DFT results

We ran ωB97X-D3(BJ) on gaseous BeS⁻ (doublet, anion of: beryllium monosulfide) and found that its d(Be–S) is 1.813 Å.